crystal	space group	case	method	remark	result
ScCo2Si2	I4/mmm	r2SCAN structure	PBEsol + Boltzmann transport with a constant mean free path	not checked against measurements	transverse Lorentz-force magnetoresistance Δρ/ρ (mean over three axes, B × MFP = 100 T nm) 0.54 %; transverse Lorentz-force magnetoresistance Δρ/ρ (mean over three axes, B × MFP = 1000 T nm) 18 %; longitudinal orbital MR (three-axis average, field × mean free path = 100 T nm) 0.21 %; longitudinal orbital MR (three-axis average, field × mean free path = 1000 T nm) 9.7 %
non-crystalline In–Ga–Zn oxide with [In]:[Ga]:[Zn] = 1:4:1	-	O atom (bonded to 1 In and 2 Ga; 2.88 Å from the defect) at an O vacancy holding two H (charge 0; as two H on metals; the missing O was bonded to 1 In and 2 Ga; nearest metals Ga at 2.1 Å, Ga at 2.4 Å, In at 2.5 Å, Ga at 2.9 Å and Ga at 3.3 Å)	LAK on r2SCAN geometries	such values missed their lab check; a learned potential made the glass	¹⁷O quadrupolar coupling constant C_Q 3.94 MHz
F-terminated β-Ga2O3(010) (11.6 F/nm²)	-	ligand transfer F* + TiCl4 → Cl* + TiFCl3, which hands Cl to a top Ga atom (originally bonded to 3 F and 2 O; already with 1 Cl in place of as many F), 1.37 nm² cell	transition-state theory on r2SCAN+rVV10	this method missed its lab check on barriers; a higher saddle may lie on the way; a lower path may exist; the surface is metastable, as it has a lower form	log10 of the rate per empty site in s⁻¹ for gas-phase reactant at 1 Torr crossing the barrier at 350 °C 4.0; log10 k_ads→TS (s⁻¹) at 150 °C, adsorbed state as reactant 4.3; log10 k_ads→TS (s⁻¹) at 250 °C, adsorbed state as reactant 5.7; log10 k_ads→TS (s⁻¹) at 350 °C, adsorbed state as reactant 6.7
polar o-phase (Pca21) HfO2 (111) film with 2 layers of metal ions and vacuum on both sides	-	polar axis c, with 4 H2O taken up on each face and 1 × (H⁺ taken off on the positive face and H⁺ added on the negative face) per 45 Å² cell	HSE06 on r2SCAN+rVV10 geometries	this method missed its lab check; some molecules are loosely bound and turn easily; sensitive to the arrangement of H; the k-mesh can miss a band edge	bulk-referenced IP on the positive side of the polarization 6.88 eV; IP (bulk VBM, P⁻ surface) 5.82 eV
supported Sb_3 cluster on a single layer of WS2	-	unreacted with the surface	rev-vdW-DF2	the same calculation in r2SCAN+rVV10 missed its lab check; a much lower form may have been missed; the heaped form may be barely stable, or a saddle	energy of the heaped or upright form less the flat-lying form 1.22 eV
dissociation of adsorbed SiCl3I into adsorbed SiCl2I and Cl on the Co/Si-terminated CoSi(100) surface	-	-	RPBE//rev-vdW-DF2	DFT didn't follow the whole path; the reactant is unbound in this method, so this means little	forward activation barrier from the adsorbed reactant 0.25 eV
Mo	Im-3m	(100) surface plane, 15.8 Å slab, relaxed in the 1×1 cell, cut between atomic planes 1.58 Å apart, for the Mo atom 1.36 Å below the outermost atom	r²SCAN	r2SCAN probably overstates the clean faces' magnetism	vertical shift from the bulk lattice site (positive towards the vacuum) 0.05 Å; lateral displacement relative to the bulk-terminated position 0.00 Å; Bader effective charge Q 0.09 e; nearest-neighbour Mo-Mo distance 2.61 Å
COH adsorbed on the NiSi (010) facet terminated by nickel and silicon (b axis shortest, c axis longest)	-	-	RPBE//rev-vdW-DF2	the same calculation in rev-vdW-DF2 missed its lab check	E_form (ref. CH4(g), H2O(g), H2(g)) 2.35 eV
amorphous SiO2 with 4.1 OH per nm²	-	Hf atom (in Br2Hf; bonded to 2 Br, and to 2 O of the surface) of the adsorbed product of the step O-H* + O-HfBr3* → (O)2HfBr2* + HBr (earlier: HfBr4 binds at O-H and loses Br as HBr), coverage 0.69 per nm²	r2SCAN on r2SCAN+rVV10 geometries	one small patch, and a learned potential made the glass; the surface is metastable, as it has a lower form; the product may have lower forms	ground-state QTAIM charge of Hf 2.41 e; q_Bader(Hf) with the core hole (hole charge included) 2.45 e; number of electrons gained by the adsorbate on core-hole formation from Bader analysis, which overestimates the charge transfer 0.40
P21/c monoclinic phase of HfO2 with Sn dopants occupying 6.25% of cation sites	-	clamped to the polar phase's (111) plane at 0% biaxial strain, in its own lowest orientation, one quasi-random Hf30Sn2O64 cell	r2SCAN+rVV10	not checked against measurements; the monoclinic phase is strongly distorted	one third of the trace of the static dielectric tensor at fixed strain 24.4; static permittivity normal to the film at fixed strain, with its long axis at about 55° to the film's normal, its twofold axis at about 55° to the film's normal and the normal within its acute angle 19.9; average ion-clamped dielectric constant ε∞ 4.54; minimum principal static dielectric constant (clamped, constant strain) 14.8; intermediate principal clamped static permittivity ε^S 22.0; ε_max^S (static, largest principal value) 36.3
Si(001)-2×1 with H termination	-	reaction GeCl2(g) + H* → GeHCl2* (insertion in a surface bond) at a surface Si atom, 2.36 nm² cell	HSE06-D3(BJ)//r2SCAN+rVV10 with a ωB97M-V cluster correction	not checked against measurements	reactant adsorption energy (negative if bound) -0.60 eV; ΔE from reactants at infinite separation to product -0.95 eV
Nb(110) bearing 3.3 terrace Cl per nm²	-	etch step *NbCl2 + *Cl → NbCl3(g) (the Nb is an adatom, and takes Cl from the terrace), 1.23 nm² cell	rev-vdW-DF2//r2SCAN+rVV10	not checked against measurements; the open-shell product is less sure	effective activation energy Ea,eff (largest uphill climb from any state to a later one, desorption included) 5.31 eV